{"formula": "an O vacancy with added Se near the interface of amorphous Al2O3 on amorphous InGaZnO4", "case": "0.6 Å into the amorphous Al2O3 from interface 1", "xc": "TASK", "remark": "one site in one model; includes a wider rearrangement of the stack; the same calculation in HSE06 missed its lab check", "defect level (+2/0) above EV of a-InGaZnO₄ [eV]": 1.23}
{"formula": "O_i point defect near the interface of a-SiO₂ on a-InGaZnO₄", "case": "1.7 Å into the amorphous InGaZnO4 from interface 2, bonded to 1 O at charge +2, bonded to 1 Ga + 1 In + 1 Zn at charge -2", "xc": "HISS", "remark": "one site in one model; the same calculation in HSE06 missed its lab check", "defect level (+1/0) above EV of a-InGaZnO₄ [eV]": 1.42}